DFT results

Cu (Fm-3m), solute element Pt at the (111)-oriented free surface, non-reconstructed (557) slab, (100)-type close-packed steps, terraces 12.4 Å across, Pt_ad in a terrace fcc site, line density 1/(7.6 Å) parallel to the step by GGA-PBEsol (remark: converged only to about 0.04 eV) → ΔΦ relative to the clean surface -0.10 eV
ordered Hf0.5Zr0.5O2 (Pc), Ag substituting for Hf, N↑ − N↓ equivalent to 2 μB at q = +1 and 1 μB at q = 0, higher-lying local minimum at q = 0 by HISS (remark: the same atoms are lower as another defect; such values missed their lab check) → full width at half maximum of the emission band at 0 K for electron capture at charge +1 0.56 eV
amorphous Al3O3N, reaction Al-N + H2 → Al-H + H-N of one molecule with one Al-N bond, at one 1.89 Å bond picked as typical, with the attacked Al bonded to 1 O and 3 N, and the leaving N to 4 Al at angles of 82°, 88° and 114° to the bond by rev-vdW-DF2 on r2SCAN+rVV10 geometries (remark: not checked against measurements; a learned potential made the glass; the search is unsure in glasses with a metal) → energy of the unreacted molecule adjacent to the bond vs. the isolated molecule and guest-free glass 2.07 eV
α-cristobalite SiO2(101) with 4.9 single silanols per nm², C atom (in C7H17HfN2O2; bonded to 3 H and N; one of 2 alike) of the adsorbed product of the step O-Hf(NEtMe)3* + HCOOH → O-Hf(NEtMe)2(O2CH)* + HNEtMe (earlier: Hf(NEtMe)4 binds at O-H and loses NEtMe as HNEtMe), coverage 0.61 per nm² by HSE06 ΔSCF on r2SCAN+rVV10 geometries (remark: not checked against measurements; the product may have lower forms) → core-level C 1s binding-energy shift relative to C bonded to 3 H and N in gaseous Hf(NEtMe)4, a mean over 4 such atoms 0.01 eV
amorphous In-Ga-Zn-O (In:Ga:Zn = 1:4:1), O atom (bonded to 3 In and 1 Ga; 2.68 Å from the defect) at an O vacancy (charge 0; the missing O was bonded to 3 In and 1 Ga; nearest metals Ga at 1.6 Å, In at 1.8 Å, In at 2.6 Å, In at 2.7 Å and Ga at 3.2 Å) by LAK on r2SCAN geometries (remark: such values missed their lab check; a learned potential made the glass) → NQCC C_Q for ¹⁷O 1.38 MHz
Si3N4 on the polar faces of Al0.25Ga0.75N, Si atom (bonded to 3 N at 1.73 to 2.10 Å and 1 Ga at 2.53 Å; 2.5 Å from the defect's centre; 1.7 Å into the amorphous Si3N4 from the interface at the metal face (0001) of Al0.25Ga0.75N) at a Ga dangling bond (backed by three N) (charge -1; 0.5 Å into the Al0.25Ga0.75N from the interface at the metal face (0001) of Al0.25Ga0.75N) in a stack by HSE06 ΔSCF (remark: atoms' shifts narrowly missed their lab check; one small model of the interface; the defect has rebonded away from its first site; the frozen core made Si's shifts 12% too large in test molecules) → defect-induced shift in the Si 2p binding energy of the same atom -1.48 eV
C (Fd-3m), Gd on C's site, neutral, 1 unpaired electron by r2SCAN meta-GGA (remark: the force constants are rough; its structure depends on the supercell's size) → Gd self-force constant along the softest principal axis 22.7 eV/Å², intermediate principal on-site spring constant k_mid of gadolinium 39.3 eV/Å², on-site spring constant k_max of gadolinium in the direction of greatest stiffness 52.2 eV/Å²
4H-SiC, Ru interstitial, N↑ − N↓ equivalent to 1 μB at q = +1 and 0 μB at q = 0, higher-lying local minimum at q = +1 by HISS (remark: one charge is never the lowest (negative U); such values missed their lab check) → energy released on relaxing charge state +1 from the equilibrium geometry of charge state 0 to its own 0.46 eV, Huang-Rhys parameter for charge state +1, from the relaxed geometry of charge state 0 7.9, effective mode energy in charge state +1, one-dimensional +1/0 configuration coordinate 52 meV, energy released on relaxing charge state 0 from the equilibrium geometry of charge state +1 to its own 0.52 eV, Huang-Rhys parameter for charge state 0, from the relaxed geometry of charge state +1 8.2, effective mode energy in charge state 0, one-dimensional +1/0 configuration coordinate 58 meV
In-Ga-O in the amorphous phase (In:Ga at. ratio 2:1), O atom (bonded to 3 In and 1 Ga at 2.05 to 2.53 Å), sample 6, generated by quenching, no defect introduced by r2SCAN with semicore states (remark: such values missed their lab check; a learned potential made the glass) → NQCC C_Q for ¹⁷O 4.16 MHz
diamond cubic Si, vanadium interstitial adjacent to Au at a substitutional site, total magnetization (μB): 1 for q = +1, 2 for q = 0 by r2SCAN meta-GGA (remark: may be a broken-symmetry spin state) → generalized coordinate change ΔQ, charge states +1/0 0.86 amu^½ Å, peak atomic displacement for the +1/0 charge-state pair 0.04 Å
cyclo[CH2CH2CH2CH2CH2CH2CHCH]* on Al/Cu-terminated η2 CuAl (001) (cell axes b < c < a) by rev-vdW-DF2 (remark: this method missed its lab check on binding energies) → harmonic-oscillator adsorption free energy at 10 Pa, 200 °C -0.02 eV, harmonic-oscillator adsorption free energy at 10 Pa, 300 °C 0.27 eV, harmonic-oscillator adsorption free energy at 10 Pa, 400 °C 0.55 eV
non-crystalline SiOₓ of composition x = 1.75 (Si40O70 cell), reaction Si-Si + HCl → Si-Cl + H-Si of one molecule with one Si-Si bond, at one 2.3 Å bond picked for a low product, with the attacked Si bonded to 3 O and 1 Si, and the leaving Si to 3 O and 1 Si at angles of 110°, 110° and 111° to the bond, at the transition state by r2SCAN+rVV10 (remark: the glass is a bond-switching model; other bonds change too; the highest of 2 saddles) → magnitude of the imaginary frequency with all other glass atoms fixed 386 cm⁻¹, Si···Si separation between the attacked centre and the departing atom 2.67 Å, Si–Cl_mol distance at the attacked Si 3.13 Å, d(Cl_molecule–H_transferred) 2.11 Å, leaving Si–transferred H separation 1.61 Å